Computed values

Ga2AlP3 (P3m1)
functional: PET-MAD-S 1.6 (machine-learned potential)
Tr(κL)/3 at 300 K: 49.78 W/m·K
lattice thermal conductivity perpendicular to the c axis at 300 K: 54.57 W/m·K
c-axis component of the lattice thermal conductivity tensor at 300 K: 40.19 W/m·K
direction-averaged lattice contribution to the thermal conductivity at 300 K with every element isotopically pure: 51.25 W/m·K

TiCuAl (I4mm, No. 107)
functional: EAM (force field)
remark: doubtful: it relaxed to a cell whose proportions differ from the given one's by over 8%
second-order elastic constant C44: 53.97 GPa
Poisson's ratio (Voigt–Reuss–Hill average): 0.315
aggregate compressional wave velocity VP: 5.026 km s⁻¹
polycrystalline transverse sound velocity: 2.612 km s⁻¹
Debye temperature from elastic constants: 348.6 K